Simulation summary

MgSnGe2O6 (space group R3), atomically thin sheet, 3 layers | PBEsol (remark: doubtful) | IP 5.84 eV
CaPS3 (space group R-3), atomically thin sheet, 2 layers | r2SCAN+D4 | IP 7.11 eV